Computed values

With LDA, we obtain for AlGa2PAs2 in No. 119 (remark: without LO-TO splitting) a highest-frequency Γ mode without LO–TO splitting of 396 cm-1. Calculations on Sc2O2ClBr in No. 99 with SOGGA (remark: without LO-TO splitting) yield a highest-frequency Γ mode without LO–TO splitting of 610 cm-1. Calculations on VSe2 (vanadium(IV) selenide) in No. 62 (in the HfSe2 lattice) with SevenNet-l3i5 (machine-learned potential) (remark: without LO-TO splitting) yield a highest-frequency Γ mode without LO–TO splitting of 266 cm-1. With HSE06, we obtain for stannite-type CuZn2InS4 (remark: without LO-TO splitting) a highest-frequency Γ mode without LO–TO splitting of 335 cm-1. With r2SCAN, we obtain for Ga2AlP2As in No. 8 (remark: without LO-TO splitting) a highest-frequency Γ mode without LO–TO splitting of 436 cm-1. Calculations on B3P2N in No. 156 with PBEsol (remark: without LO-TO splitting) yield a highest-frequency Γ mode without LO–TO splitting of 1097 cm-1. With HSE06, we obtain for K3MgZnBiO6 in No. 5 (remark: without LO-TO splitting) a highest-frequency Γ mode without LO–TO splitting of 567 cm-1. Calculations on MgYAlSn2 in P3m1 with PBEsol (remark: without LO-TO splitting) yield a highest-frequency Γ mode without LO–TO splitting of 255 cm-1. With PBEsol, we obtain for VCo in Cmmm (remark: without LO-TO splitting) a highest-frequency Γ mode without LO–TO splitting of 294 cm-1. With r2SCAN, we obtain for RbCdYBr5Cl in P1 (+2% uniaxial strain along [001]) (remark: without LO-TO splitting) a highest-frequency Γ mode without LO–TO splitting of 247 cm-1. Calculations on Cd4SeTe3 in No. 123 with r2SCAN (remark: without LO-TO splitting) yield a highest-frequency Γ mode without LO–TO splitting of 141 cm-1. Calculations on B7N5P2 in No. 119 with PET-OMat-S+D3(BJ) (machine-learned potential) (remark: without LO-TO splitting) yield a highest-frequency Γ mode without LO–TO splitting of 1111 cm-1.